Simulation summary

## HgBe4Te5 (I-4m2), temperature: 300
DFT (r2SCAN) results
lattice thermal conductivity along the c axis at 300 K (BTE, r2SCAN): 1.40 W m-1 K-1